DFT results

1. D022 VAl₃: r2SCAN calculated density 3.79 g/cm3, E_compound − E_competing phases -108 meV atom⁻¹, cohesion energy 4.20 eV atom⁻¹, Fermi-level density of states 0.17 per eV per atom
2. Sc3MgIr4 [R-3m]: r2SCAN calculated density 11.97 g/cm3, E_compound − E_competing phases -1 meV atom⁻¹, cohesion energy 6.25 eV atom⁻¹, Fermi-level density of states 0.36 per eV per atom
3. LiGaGe₂Se₆ [Cc]: r2SCAN calculated density 4.26 g/cm3, E_compound − E_competing phases 12 meV atom⁻¹, cohesion energy 3.33 eV atom⁻¹ [experiment: LiGaGe2Se6 (orthorhombic, Fdd2): density 4.384 g/cm³ (93 K, X-ray density)]
4. Pd₃Se [Cmcm]: r2SCAN+rVV10 calculated density 10.16 g/cm3, E_compound − E_competing phases 24 meV atom⁻¹, cohesion energy 4.20 eV atom⁻¹, Fermi-level density of states 0.26 per eV per atom